Ba2Pd2Zn (R-3m)
functional: r2SCAN+rVV10
atomic volume: 32.9 Å³ per atom

C17H17O5P (P21)
functional: r2SCAN+rVV10
atomic volume: 9.5 Å³ per atom